Compound & Symmetry & Method & Density of electronic states g(E) within roughly 0.2 eV on either side of the Fermi level [states/eV per atom] \\
\hline
trigonal Cd₃STe₂ & P3̄m1 & DFT (PBEsol) & 0.296 \\